Computed values

With PET-MAD-S 1.6 (machine-learned potential), we obtain for BaSe2Mo2O11 (Cmc21, no. 36) (ε_biax = +0.75% in the (010) plane) an average volume per atom of 16 Å³/atom.

Calculations on Na2ScInCl6 (R3, no. 146) (uniaxial [1-100] strain of +0.75%) with PBEsol yield an average volume per atom of 26 Å³/atom.